VCrW [I4mm] by r²SCAN → density of states within about 0.2 eV of the Fermi energy 0.460 states/eV per atom, mean Fermi velocity ⟨v_F⟩ 6.066 10⁵ m/s
Ta5Ru [C2/m], uniaxially strained by +3% along [010] by DFT-LDA → density of states within about 0.2 eV of the Fermi energy 0.686 states/eV per atom
Mg3SnS4 [P4/mmm], strained +5.4% in shear between [100] and [001] by r²SCAN+SOC → density of states within about 0.2 eV of the Fermi energy 0.018 states/eV per atom, energy difference ΔE with respect to the unstrained lattice 6.821 meV atom⁻¹, τ_shear 2.059 GPa
MoSi2C3 [P3m1] by HSEsol → density of states within about 0.2 eV of the Fermi energy 0.169 states/eV per atom
AlSn3Cu2 [Fmm2] by HSE → density of states within about 0.2 eV of the Fermi energy 0.286 states/eV per atom
Ga2Al2N3P [P3m1], +1.6% equibiaxial strain in (0001), other strain components zero by vdW-DF2 → density of states within about 0.2 eV of the Fermi energy 0.052 states/eV per atom, energy difference ΔE with respect to the unstrained lattice 6.243 meV atom⁻¹, average in-plane stress (tensile positive) 4.484 GPa
gamma′-TiNi3 by TM (remark: doubtful: the average over energy may be far from the value at the Fermi level itself, and can even change the other way) → density of states within about 0.2 eV of the Fermi energy 0.415 states/eV per atom, mean Fermi velocity ⟨v_F⟩ 2.055 10⁵ m/s
PdNb2Te6 [C2/m] by HISS → density of states within about 0.2 eV of the Fermi energy 0.187 states/eV per atom